First-principles data

CsTeO2F [Cm, no. 8] by r2SCANh -> computed direct band gap 3.44 eV, D_calc 4.88 g/cm³
Hg2AsCl2 [C2/m, no. 12] by r2SCAN+rVV10 -> net magnetic moment μ 0.00 μB per atom